Simulation summary

## substitutional Zn impurity at a lattice site 5.2 Å beneath the (110) surface of Rh
RPBE on rescaled rev-vdW-DF2 geometries results
remark: the same calculation in rev-vdW-DF2 missed its lab check on pure metals
Zn_Rh defect formation energy with chemical potentials from solid Zn and solid Rh: -0.51 eV

## Pca2_1 ZrO2 (010) slab in vacuum (6 cation layers), polar axis [001], HF-covered surfaces (2 HF/27 Å² each)
r2SCAN+rVV10 results
remark: not checked against measurements
mid-film polar off-centering as a proportion of bulk, measured along the bulk off-centering direction: 73 %
size of the in-plane polar shift between the cation and anion sublattices in the middle of the film: 0.211 angstrom
magnitude of the out-of-plane cation–anion polar displacement at the film center: 0.001 angstrom

## initially clean Ru(0001) after adsorption of 5.3 N atoms per nm², removal of one surface atom as Ru(g), surface unit cell of 0.76 nm²
rev-vdW-DF2//r2SCAN+rVV10 results
remark: not checked against measurements; an upper bound
E_rem, lowest value among the sites found, any ligands sourced from the surface: 8.94 eV

## complex formation equilibrium C2H3N3 + [Pt(H2O)4]²⁺ ⇌ [Pt(C2H3N3)(H2O)3]²⁺ + H2O in aqueous medium, ligand, in any protonation state: 1,2,4-triazole
DLPNO-CCSD(T)/CBS//B3LYP-D4 plus ωB97M-V/SMD solvation with no outer waters results
remark: the same calculation in ωB97M-V/SMD missed its lab check; the method's mean absolute error on like measurements is 9.5 log units
log10 K_assoc at T = 25 °C: 13.2

## gaseous Hf(CF3)Cl3, name: trichloro(trifluoromethyl)hafnium
ωB97X-D3(BJ) results
r(Hf-C): 2.278 angstrom
hafnium–chlorine distance (centre to ligand): 2.309 angstrom
min ∠C-Hf-Cl: 105 deg
∠(C–Hf–Cl)_max: 106 deg
angle between two Hf–Cl bonds: 113 deg

## monolayer MoSe2 on monolayer WSe2 at 0° twist with AbA CaC stacking, site letters run upward, anions uppercase, layers constrained to equal in-plane lattice constants, doped between two symmetric gate electrodes, Fermi statistics at 300 K, nuclei fixed
rev-vdW-DF2 results
remark: not checked against measurements
fraction of carriers in layer 1 from the bottom at a hole density of 3×10¹³ cm⁻²: 0.64
fraction of carriers in layer 2 from the bottom at a hole density of 3×10¹³ cm⁻²: 0.36
fraction of carriers in layer 1 from the bottom at a hole density of 1×10¹³ cm⁻²: 0.65
fraction of carriers in layer 2 from the bottom at a hole density of 1×10¹³ cm⁻²: 0.35
fraction of carriers in layer 1 from the bottom at a hole density of 0.3×10¹³ cm⁻²: 0.66
fraction of carriers in layer 2 from the bottom at a hole density of 0.3×10¹³ cm⁻²: 0.34

## 4H-SiC (P63mc), Au on Si's site, on the hexagonal site of Si, net spin 2 μB at charge +1 and 3 μB at charge 0
HISS results
remark: such barriers missed their lab check, and real ones can be far lower
hole capture barrier E_b (classical, CCD, initial charge state q = 0): 0.14 eV
Marcus barrier for valence-band hole capture by the 0 charge state: 0.12 eV

## Pca2₁ Hf0.5Zr0.5O2 with 3.12% Ba on cation sites, compensated by vacancies on 1.56% of O sites, (001) thin film under 0% biaxial strain, one quasirandom Zr16Hf15BaO63 supercell
r2SCAN results
remark: not checked against measurements
mean static k value at fixed strain: 24.1
out-of-plane static dielectric constant at fixed strain: 25.7
ε_∞ (mean): 4.85
κ along the long axis a (static, fixed strain): 21.1
clamped static relative permittivity along b: 25.4
clamped static relative permittivity along the polar axis c: 25.7